Calculations on a Cl-on-O substitution in rhombohedral GaAlO₃ (space group R32, #155) (site 9d at 0.32 0 0) with r2SCAN with HSE06 band edges (remark: further charges may be stable) yield a unpaired electrons (charge +1) of 0.00 and a unpaired electrons (charge 0) of 1.